First-principles data

An O atom (in C6H15O3Si; bonded to C and Si; accepting an H bond from O; one of 3 alike) of the adsorbed product of the step O-H* + Si(OEt)4 → O-Si(OEt)3* + EtOH on low-cristobalite SiO2 (101) facet terminated by single silanols at 4.9/nm² (at a coverage of 0.61/nm²) was studied in PBEsol ΔSCF on r2SCAN+rVV10 geometries (remark: its lab check passed, but had no case like this; the product may have lower forms), where its core-level O 1s binding energy (from the vacuum level of the adsorbate-free surface, calibrated to one measured line) equals 538.22 eV and its core-level O 1s binding-energy shift (relative to the substrate's own line) equals 0.28 eV.
Within HSE06 ΔSCF on r2SCAN+rVV10 geometries, a surface O atom (bonded to 2 Hf, and to Ru of the adsorbate; 0.7 Å below the adsorbate-free surface's top heavy atom) beside the adsorbed product of the step O-H* + RuCp2 → O-Ru(C5H5)* + CpH on hydroxylated (-111) surface of monoclinic HfO2 with 2.3 terminal and 2.3 bridging OH groups per nm² (at a coverage of 0.76/nm²) (remark: its lab check passed, but had no case like this; the product may have lower forms) is found to have a core-level O 1s binding energy (from the vacuum level of the adsorbate-free surface, calibrated to one measured line) of 534.80 eV and a core-level O 1s binding-energy shift (relative to the substrate's own line) of -0.39 eV.
An O atom (in Cl2HHfO; bonded to H and Hf; accepting an H bond from O) of the adsorbed product of the step O-HfCl3* + H2O → O-HfCl2(OH)* + HCl (earlier: HfCl4 binds at O-H and loses Cl as HCl) on hydroxyl-covered (0001) face of alpha-Al2O3 bearing 15.3 bridged OH groups per square nanometre (at a coverage of 0.73/nm²) was studied in HSE06 ΔSCF on r2SCAN+rVV10 geometries (remark: its lab check passed, but had no case like this; the product may have lower forms), where its core-level O 1s binding energy (from the vacuum level of the adsorbate-free surface, calibrated to one measured line) equals 535.75 eV and its core-level O 1s binding-energy shift (relative to the substrate's own line) equals 1.59 eV.